Calculated properties

Mo2RhCu (space group Pmmm), constrained to the Mo2RhPt lattice; DFT-PBEsol; average distance from each atom to its closest neighbor: 2.696 Å; ⟨dNN⟩ (Cu site, 12-fold coordination): 2.740 Å
SrCaZn2Te2O10 (space group C2); DFT-PBEsol; E_f: -1.8 eV atom⁻¹
Ag2PbS2Te (space group Imm2); DFT-PBEsol (remark: without LO-TO splitting); highest optical phonon frequency at Γ: 271 cm^-1
YInTe2 (space group Amm2); DFT-r2SCAN; bulk modulus: 50 GPa